According to PBEsol, the Fe-Ga-Tl compound Fe6GaTl (P4/mmm, No. 123) ((001) biaxial strain, ε = -0.75%) has a density of states within about 0.2 eV of the Fermi level of 0.460 states/eV per atom, a spin polarisation near the Fermi level of -43.37 %, a largest spin moment on one atom of 2.394 μB, a magnetocrystalline anisotropy (positive for an easy axis) of 0.077 meV/atom, a magnetocrystalline anisotropy per volume (positive for an easy axis) of 0.985 MJ/m³ and an orbital moment of the most magnetic element of 0.063 μB.
According to HSE06, the Ta-W-Nb-Co compound Ta2W6NbCo (Amm2, No. 38) has a density of states within about 0.2 eV of the Fermi level of 0.417 states/eV per atom, a spin polarisation near the Fermi level of 7.83 % and a largest spin moment on one atom of 2.018 μB.